Computed values

Within vdW-DF, orthorhombic Zr₂PbBaO₆ in Pmm2 (+3% biaxial strain in the (001) plane) (remark: doubtful) is found to have a harmonic average of the effective mass of holes over crystal directions of 1.681 m0.
Within GGA-PBE, PbCdSSe in Pmm2 (remark: doubtful) is found to have a harmonic average of the effective mass of holes over crystal directions of 0.735 m0.
trigonal Mg₃CdS₃Te in P3m1 (+2% biaxial strain in the (0001) plane) was studied in DFT-LDA, where its harmonic average of the effective mass of holes over crystal directions equals 0.443 m0.
tetragonal Cd₂Mg₃O₅ in I4/mmm (+2.4% biaxial strain in the (100) plane, other dimensions held) was studied in LAK (remark: doubtful), where its harmonic average of the effective mass of holes over crystal directions equals 0.737 m0.
Al2Ga4P3As3 in P1 (-3% uniaxial strain along [010], other dimensions held) was studied in r²SCAN, where its harmonic average of the effective mass of holes over crystal directions equals 0.236 m0, its E_strained − E_unstrained equals 9.831 meV atom⁻¹ and its uniaxial stress σ (positive in tension) equals -4.981 GPa.
BaSrHfZrO6 in F-43m was studied in GGA-PBE (remark: doubtful), where its harmonic average of the effective mass of holes over crystal directions equals 1.337 m0.
tetragonal Ca₄PSbO in I4mm was studied in GGA-PBEsol, where its harmonic average of the effective mass of holes over crystal directions equals 0.330 m0.
As2STe2 in R3m (on the lattice of Sb2STe2) was studied in PBE+D3(BJ), where its harmonic average of the effective mass of holes over crystal directions equals 0.392 m0.
A sheet of SnSSe (+1.6% biaxial strain in its plane) was studied in GGA-PBEsol (remark: doubtful), where its harmonic average of the effective mass of holes over crystal directions equals 0.377 m0.
BaSc2TiO6 in R32 was studied in r²SCAN (remark: doubtful), where its harmonic average of the effective mass of holes over crystal directions equals 1.621 m0.
Within WC, trigonal Pb₂GeS₂Se in P3m1 is found to have a harmonic average of the effective mass of holes over crystal directions of 0.191 m0.
Within DFT-LDA, monoclinic Al₂In₂S₃Se in Pm (-1.5% biaxial strain in the (010) plane) is found to have a harmonic average of the effective mass of holes over crystal directions of 0.477 m0.
Zn2SSe in P3m1 (+1.6% biaxial strain in the (0001) plane) was studied in r²SCAN, where its harmonic average of the effective mass of holes over crystal directions equals 0.400 m0, its E_strained − E_unstrained equals 4.676 meV atom⁻¹ and its ⟨σ∥⟩ (tension positive) equals 2.189 GPa.
trigonal ZnCdS₂ in P3m1 (-0.75% uniaxial strain along [1-100]) was studied in WC, where its harmonic average of the effective mass of holes over crystal directions equals 0.374 m0.
monoclinic W₂ZnCdO₈ in P2 was studied in GGA-PBE (remark: doubtful), where its harmonic average of the effective mass of holes over crystal directions equals 1.232 m0.
Within r²SCAN, Mg2Al2O5 in P-1 (remark: doubtful) is found to have a harmonic average of the effective mass of holes over crystal directions of 2.304 m0.
NaCl-type caesium bromide was studied in r²SCAN (remark: doubtful), where its harmonic average of the effective mass of holes over crystal directions equals 1.650 m0.
monoclinic AlGa₂GdO₆ in Cm was studied in GGA-PBEsol (remark: doubtful), where its harmonic average of the effective mass of holes over crystal directions equals 1.681 m0.
orthorhombic Zn₃CaO₄ in Amm2 (-1% biaxial strain in the (010) plane) was studied in DFT-LDA (remark: doubtful), where its harmonic average of the effective mass of holes over crystal directions equals 0.795 m0.
Within AM05, Ba2LaNbO6 in C2/m (-0.8% biaxial strain in the (010) plane) (remark: doubtful) is found to have a harmonic average of the effective mass of holes over crystal directions of 1.628 m0.
alpha-LiSiNO (-1.2% uniaxial strain along [010]) was studied in PBE+D3, where its harmonic average of the effective mass of holes over crystal directions equals 2.197 m0.
Within rev-vdW-DF2, GaBN2 in P-6m2 (remark: doubtful) is found to have a harmonic average of the effective mass of holes over crystal directions of 0.528 m0.
rhombohedral CaB₂PtO₆ in R3̄ (+1% biaxial strain in the (10-10) plane) was studied in GGA-PBE (remark: doubtful), where its harmonic average of the effective mass of holes over crystal directions equals 2.348 m0.
La2LuAlO6 in C2/m was studied in r²SCAN, where its harmonic average of the effective mass of holes over crystal directions equals 1.385 m0.
Within GGA-PBEsol, Sc4InN5 in Immm (+1.5% biaxial strain in the (100) plane) is found to have a harmonic average of the effective mass of holes over crystal directions of 0.493 m0, an E_strained − E_unstrained of 6.913 meV atom⁻¹ and a ⟨σ∥⟩ (tension positive) of 6.535 GPa.
A two-dimensional (2D) nanosheet of stannic sulfide (SnS₂) (+1% biaxial strain in its plane) was studied in TPSS, where its harmonic average of the effective mass of holes over crystal directions equals 0.491 m0, its E_strained − E_unstrained equals 1.568 meV atom⁻¹ and its mean normal membrane stress (tension positive) equals 0.835 N/m.
trigonal GaIn₃Se₃S in P3m1 was studied in PBE+D3(BJ), where its harmonic average of the effective mass of holes over crystal directions equals 0.175 m0.
trigonal K₃B₂Nb₃O₁₂ in P31m (+2.4% biaxial strain in the (0001) plane, other dimensions held) was studied in GGA-PBEsol (remark: doubtful), where its harmonic average of the effective mass of holes over crystal directions equals 2.047 m0 and its E_strained − E_unstrained equals 17.55 meV atom⁻¹.
Within GGA-PBE, orthorhombic NbBiLi₂O₆ in Amm2 (+1.5% uniaxial strain along [010]) is found to have a harmonic average of the effective mass of holes over crystal directions of 3.111 m0, an E_strained − E_unstrained of 0.464 meV atom⁻¹ and a uniaxial stress σ (positive in tension) of 0.787 GPa.
Within GGA-PBEsol, MgZn4O5 in R3m (+3% biaxial strain in the (0001) plane, other dimensions held) is found to have a harmonic average of the effective mass of holes over crystal directions of 0.539 m0, an E_strained − E_unstrained of 22.38 meV atom⁻¹ and a ⟨σ∥⟩ (tension positive) of 9.449 GPa.
Within GGA-PBEsol, rhombohedral barium metatitanate (remark: doubtful) is found to have a harmonic average of the effective mass of holes over crystal directions of 1.879 m0.
Within GFN1-xTB (tight binding), monoclinic GeSi₂N₄ in Pm (-0.5% biaxial strain in the (100) plane) is found to have a harmonic average of the effective mass of holes over crystal directions of 1.984 m0, an E_strained − E_unstrained of 0.546 meV atom⁻¹ and a ⟨σ∥⟩ (tension positive) of -1.489 GPa.